First-principles data

r²SCAN run on NiAu3As8 (space group R-3) finished: electric field gradient (EFG) V_zz at gold nuclei = -2.16 ×10²¹ V/m², EFG asymmetry parameter η at the Au site = 0.35
r²SCAN run on Y2Pt4Ge3Si (space group P-4m2) finished: electric field gradient (EFG) V_zz at silicon nuclei = -2.12 ×10²¹ V/m²
r²SCAN run on Ni5IrZn6 (space group Cmmm) finished: electric field gradient (EFG) V_zz at iridium nuclei = 1.37 ×10²¹ V/m², EFG asymmetry parameter η at the Ir site = 0.52, absolute value of the nuclear quadrupole coupling constant of iridium = 27.1 MHz, highest nuclear quadrupole resonance frequency of iridium = 14.1 MHz
r²SCAN run on La4MgIr (space group F-43m) finished: electric field gradient (EFG) V_zz at iridium nuclei = 27.9 ×10²¹ V/m², EFG asymmetry parameter η at the Ir site = 0.00, absolute value of the nuclear quadrupole coupling constant of iridium = 551 MHz, highest nuclear quadrupole resonance frequency of iridium = 276 MHz
r²SCAN run on HgHF3 (space group P21/c) finished: electric field gradient (EFG) V_zz at mercury nuclei = 16.4 ×10²¹ V/m², EFG asymmetry parameter η at the Hg site = 0.61, absolute value of the nuclear quadrupole coupling constant of mercury = 154 MHz, highest nuclear quadrupole resonance frequency of mercury = 81.6 MHz
r²SCAN run on Sc2IrAuGa4 (space group Amm2) finished: electric field gradient (EFG) V_zz at iridium nuclei = 12.1 ×10²¹ V/m², EFG asymmetry parameter η at the Ir site = 0.06, absolute value of the nuclear quadrupole coupling constant of iridium = 239 MHz, highest nuclear quadrupole resonance frequency of iridium = 120 MHz, electric field gradient (EFG) V_zz at gold nuclei = 16.6 ×10²¹ V/m², EFG asymmetry parameter η at the Au site = 0.38
r²SCAN run on Ca5Pt2Au (space group I4/mcm) finished: electric field gradient (EFG) V_zz at platinum nuclei = -18.7 ×10²¹ V/m², EFG asymmetry parameter η at the Pt site = 0.01, electric field gradient (EFG) V_zz at gold nuclei = -11.7 ×10²¹ V/m², EFG asymmetry parameter η at the Au site = 0.00, absolute value of the nuclear quadrupole coupling constant of gold = 155 MHz, highest nuclear quadrupole resonance frequency of gold = 77.7 MHz
r²SCAN run on Zr5Ni2Ir (space group I4/mcm) finished: electric field gradient (EFG) V_zz at iridium nuclei = -7.58 ×10²¹ V/m², EFG asymmetry parameter η at the Ir site = 0.00
r²SCAN run on Rh2Pd3Pt2 (space group C2/m) finished: electric field gradient (EFG) V_zz at platinum nuclei = -1.40 ×10²¹ V/m², EFG asymmetry parameter η at the Pt site = 0.22
r²SCAN run on Ti4IrIn (space group C2/m) finished: electric field gradient (EFG) V_zz at iridium nuclei = -16.7 ×10²¹ V/m², EFG asymmetry parameter η at the Ir site = 0.38, absolute value of the nuclear quadrupole coupling constant of iridium = 330 MHz, highest nuclear quadrupole resonance frequency of iridium = 169 MHz
r²SCAN run on Rh5Pt (space group Amm2) finished: electric field gradient (EFG) V_zz at platinum nuclei = -1.03 ×10²¹ V/m², EFG asymmetry parameter η at the Pt site = 0.93
r²SCAN run on Y2CoPt (space group Amm2) finished: electric field gradient (EFG) V_zz at cobalt nuclei = -0.75 ×10²¹ V/m², absolute value of the nuclear quadrupole coupling constant of cobalt = 7.61 MHz, highest nuclear quadrupole resonance frequency of cobalt = 1.59 MHz, electric field gradient (EFG) V_zz at platinum nuclei = 22.6 ×10²¹ V/m², EFG asymmetry parameter η at the Pt site = 0.68
r²SCAN run on Ba8IrIn2 (space group C2/m) finished: electric field gradient (EFG) V_zz at iridium nuclei = -18.7 ×10²¹ V/m², EFG asymmetry parameter η at the Ir site = 0.36, absolute value of the nuclear quadrupole coupling constant of iridium = 370 MHz, highest nuclear quadrupole resonance frequency of iridium = 189 MHz, electric field gradient (EFG) V_zz at indium nuclei = 4.69 ×10²¹ V/m²
r²SCAN run on FeCoPt2 (space group I4/mmm) finished: electric field gradient (EFG) V_zz at platinum nuclei = 7.44 ×10²¹ V/m², EFG asymmetry parameter η at the Pt site = 0.00
r2SCAN+rVV10 run on FrK2Au3Sb2 (space group R-3m) finished: electric field gradient (EFG) V_zz at gold nuclei = -41.9 ×10²¹ V/m², EFG asymmetry parameter η at the Au site = 0.11, absolute value of the nuclear quadrupole coupling constant of gold = 554 MHz, highest nuclear quadrupole resonance frequency of gold = 277 MHz
r²SCAN run on ScIrO4 (space group P2_1/c) finished: electric field gradient (EFG) V_zz at iridium nuclei = -17.3 ×10²¹ V/m², EFG asymmetry parameter η at the Ir site = 0.92
r2SCAN+rVV10 run on AgAuSe (space group P2_1) finished: electric field gradient (EFG) V_zz at selenium nuclei = -8.62 ×10²¹ V/m²
r2SCAN+rVV10 run on C8H15Cl3HgN2 (space group Cc) finished: electric field gradient (EFG) V_zz at mercury nuclei = 27.1 ×10²¹ V/m², EFG asymmetry parameter η at the Hg site = 0.47, absolute value of the nuclear quadrupole coupling constant of mercury = 254 MHz, highest nuclear quadrupole resonance frequency of mercury = 131 MHz
r²SCAN run on La2PtSi3 (space group Fmmm) finished: electric field gradient (EFG) V_zz at platinum nuclei = 29.3 ×10²¹ V/m², EFG asymmetry parameter η at the Pt site = 0.00
r²SCAN run on Zr3Mn2Pt (space group P4/mmm) finished: electric field gradient (EFG) V_zz at platinum nuclei = -19.5 ×10²¹ V/m², EFG asymmetry parameter η at the Pt site = 0.00
r²SCAN run on Zr3MnCo7Ir (space group R3m) finished: electric field gradient (EFG) V_zz at iridium nuclei = -14.4 ×10²¹ V/m², EFG asymmetry parameter η at the Ir site = 0.00
r2SCAN+U run on K4Cu3PdF12 (space group P4_2/mmc) finished: electric field gradient (EFG) V_zz at potassium nuclei = 0.70 ×10²¹ V/m², EFG asymmetry parameter η at the K site = 0.12, absolute value of the nuclear quadrupole coupling constant of potassium = 1.01 MHz, highest nuclear quadrupole resonance frequency of potassium = 0.508 MHz
r²SCAN run on Rh2IrPd (space group R-3m) finished: electric field gradient (EFG) V_zz at iridium nuclei = 4.50 ×10²¹ V/m², EFG asymmetry parameter η at the Ir site = 0.00, absolute value of the nuclear quadrupole coupling constant of iridium = 88.7 MHz, highest nuclear quadrupole resonance frequency of iridium = 44.3 MHz
r²SCAN run on Ca2IrSi3 (space group Fmmm) finished: electric field gradient (EFG) V_zz at iridium nuclei = 37.5 ×10²¹ V/m², EFG asymmetry parameter η at the Ir site = 0.01, absolute value of the nuclear quadrupole coupling constant of iridium = 740 MHz, highest nuclear quadrupole resonance frequency of iridium = 370 MHz